Simulation summary

tetragonal Cu₂InGaSe₄ in I4̄2m, cadmium atom occupying a gallium lattice site, 1 of 4 replaced by optB88-vdW (remark: doubtful: it includes the strain energy of another functional's geometry) => ΔE_sub 0.46 eV